Calculated properties

According to r2SCAN+DMFT at 600 K with a fixed double counting, paramagnetic, Mn2VGe (space group Fm-3m) (double counting: fixed, bands: r2scan, kelvin: 600) has a DMFT gap in the paramagnetic phase of 0.0 eV, a maximum single-axis long-lived local moment of the paramagnetic phase from DMFT of 0.70 Bohr magnetons and a max. local √⟨m_z²⟩ (DMFT) of 2.11 Bohr magnetons. According to r2SCAN+DMFT at 600 K with a fixed double counting, paramagnetic, TiCrMnC (space group P4/nmm) (double counting: fixed, bands: r2scan, kelvin: 600) has a DMFT gap in the paramagnetic phase of 0.0 eV, a DMFT mass renormalization of 1.38, a Sommerfeld coefficient γ per formula unit from DMFT of 9.0 mJ/(mol K²), a maximum single-axis long-lived local moment of the paramagnetic phase from DMFT of 0.40 Bohr magnetons and a max. local √⟨m_z²⟩ (DMFT) of 1.97 Bohr magnetons. According to PBEsol+DMFT at 600 K with a fixed double counting, paramagnetic, YFe5CoNi3Si4 (space group Ima2) (double counting: fixed, bands: pbesol, kelvin: 600) has a DMFT gap in the paramagnetic phase of 0.0 eV, a DMFT mass renormalization of 2.08, a Sommerfeld coefficient γ per formula unit from DMFT of 115.7 mJ/(mol K²), a maximum single-axis long-lived local moment of the paramagnetic phase from DMFT of 1.06 Bohr magnetons and a max. local √⟨m_z²⟩ (DMFT) of 1.99 Bohr magnetons. According to PBEsol+DMFT at 600 K with a fixed double counting, paramagnetic, Ti2MoC3 (space group Pnma) has a DMFT gap in the paramagnetic phase of 0.0 eV, a DMFT mass renormalization of 1.09, a Sommerfeld coefficient γ per formula unit from DMFT of 4.5 mJ/(mol K²), a max. local √⟨m_z²⟩ (DMFT) of 1.72 Bohr magnetons and a maximum single-axis long-lived local moment of the paramagnetic phase from DMFT of 0.06 Bohr magnetons. At the PBEsol+DMFT at 600 K with a fixed double counting, paramagnetic level, Fe9Sn (space group Cmmm) (double counting: fixed, bands: pbesol, kelvin: 600) shows a DMFT gap in the paramagnetic phase of 0.0 eV, a maximum single-axis long-lived local moment of the paramagnetic phase from DMFT of 2.37 Bohr magnetons and a max. local √⟨m_z²⟩ (DMFT) of 2.62 Bohr magnetons. According to r2SCAN+DMFT at 600 K with a fixed double counting, paramagnetic, Ca4Ti3VN8 (space group P4mm) (double counting: fixed, bands: r2scan, kelvin: 600) has a DMFT gap in the paramagnetic phase of 0.0 eV, a maximum single-axis long-lived local moment of the paramagnetic phase from DMFT of 0.75 Bohr magnetons and a max. local √⟨m_z²⟩ (DMFT) of 1.68 Bohr magnetons. According to r2SCAN+DMFT at 600 K with a fixed double counting, paramagnetic, TiCrSn4 (space group P6222) (double counting: fixed, bands: r2scan, kelvin: 600) has a DMFT gap in the paramagnetic phase of 0.0 eV, a local magnetic moment at long times in dynamical mean-field theory of 1.81 Bohr magnetons and an instantaneous on-site magnetic moment m_inst (DMFT) of 2.67 Bohr magnetons. According to PBEsol+DMFT at 600 K with a fixed double counting, paramagnetic, Mn2NbSi (space group Fm-3m) (double counting: fixed, bands: pbesol, kelvin: 600) has a DMFT gap in the paramagnetic phase of 0.0 eV, a DMFT mass renormalization of 1.50, a Sommerfeld coefficient γ per formula unit from DMFT of 17.6 mJ/(mol K²), a maximum single-axis long-lived local moment of the paramagnetic phase from DMFT of 0.50 Bohr magnetons and a max. local √⟨m_z²⟩ (DMFT) of 1.91 Bohr magnetons. According to PBEsol+DMFT at 600 K with a fixed double counting, paramagnetic, CaNiPd6 (space group Fm-3m) (double counting: fixed, bands: pbesol, kelvin: 600) has a DMFT gap in the paramagnetic phase of 0.0 eV, a DMFT mass renormalization of 1.33, a Sommerfeld coefficient γ per formula unit from DMFT of 26.8 mJ/(mol K²), a maximum single-axis long-lived local moment of the paramagnetic phase from DMFT of 0.61 Bohr magnetons and a max. local √⟨m_z²⟩ (DMFT) of 1.06 Bohr magnetons. At the r2SCAN+DMFT at 600 K, paramagnetic level, Sr2Mo2O7 (space group R3m) (double counting: following, bands: r2scan, kelvin: 600) shows a DMFT gap in the paramagnetic phase of 0.0 eV, a maximum single-axis long-lived local moment of the paramagnetic phase from DMFT of 0.70 Bohr magnetons and a max. local √⟨m_z²⟩ (DMFT) of 1.69 Bohr magnetons. According to r2SCAN+DMFT at 600 K, paramagnetic, Gd2Nb2O7 (space group Fd-3m) (double counting: following, bands: r2scan, kelvin: 600) has a DMFT gap in the paramagnetic phase of 0.0 eV, a maximum single-axis long-lived local moment of the paramagnetic phase from DMFT of 0.40 Bohr magnetons and a max. local √⟨m_z²⟩ (DMFT) of 1.43 Bohr magnetons. At the r2SCAN+DMFT at 600 K with a fixed double counting, paramagnetic level, FeRhGa2 (space group I4/mmm) (double counting: fixed, bands: r2scan, kelvin: 600) shows a DMFT gap in the paramagnetic phase of 0.0 eV and a maximum single-axis long-lived local moment of the paramagnetic phase from DMFT of 1.31 Bohr magnetons.